Calculated properties

1T-RhTe2 (P-3m1) was studied in r²SCAN, where its heat of formation equals -0.43 eV per atom.
Mo2CoS4 (C2/m) was studied in MACE-MPA-0 (machine-learned potential), where its heat of formation equals -0.62 eV per atom.
A sheet of MnZnPCl (R3m) (1 layer) was studied in LDA (remark: not the ground state; doubtful: it includes the strain energy of another functional's geometry), where its heat of formation equals -0.09 eV per atom.
ordered Cs$_{0.5}$Rb$_{0.5}$Na$_{2}$BO$_{3}$ (#25) was studied in PBEsol (remark: doubtful: it includes the strain energy of another functional's geometry), where its heat of formation equals -1.98 eV per atom.
ordered Si$_{1.5}$Ge$_{1.5}$N$_{4}$ (#9) was studied in rev-vdW-DF2 (remark: doubtful: it includes the strain energy of another functional's geometry), where its heat of formation equals -0.69 eV per atom.
AlB$_{3}$N$_{4}$ (#215) was studied in LDA, where its heat of formation equals -1.32 eV per atom.
Within PBEsol, CoNiSi2 (Pmm2) is found to have a heat of formation of -0.56 eV per atom.
Within r²SCAN, wolframite-type ScTaO$_{4}$ (remark: doubtful: it includes the strain energy of another functional's geometry) is found to have a heat of formation of -3.51 eV per atom.
Ba3SrZr4O12 (Pm) was studied in PBE, where its heat of formation equals -3.29 eV per atom.
Within PBE, ordered NiGe$_{0.25}$Si$_{0.75}$ (#6) (remark: doubtful: it includes the strain energy of another functional's geometry) is found to have a heat of formation of -0.43 eV per atom.
A 2D form of PdNb$_{2}$S$_{6}$ was studied in PBE, where its heat of formation equals -0.83 eV per atom.
Within PET-OMat-S+D3(BJ) (machine-learned potential), ZnGeN$_{2}$ (#160) is found to have a heat of formation of -0.16 eV per atom.